DFT results

When an O atom (bonded to 2 In and 3 Zn at 1.95 to 2.50 Å) in amorphous In-Zn oxide (In:Zn = 1:1) (defect-free, quenched sample 4) is calculated with r²SCAN with semicore states (remark: such values missed their lab check; a learned potential made the glass), the ¹⁷O quadrupolar coupling constant C_Q is 3.04 MHz.